Computed values

Al1 Ir1 Pd1 Zr1 (F-43m, cubic) | r2SCAN meta-GGA | absorption of a small sphere in water (400 to 700 nm) 14 μm²/μm³ | absorption of a small sphere in water (700 to 1350 nm) 8.1 μm²/μm³
Al1 Sc2 Y1 (Immm, orthorhombic) | r2SCAN meta-GGA | absorption of a small sphere in water (400 to 700 nm) 18 μm²/μm³ | absorption of a small sphere in water (700 to 1350 nm) 5.7 μm²/μm³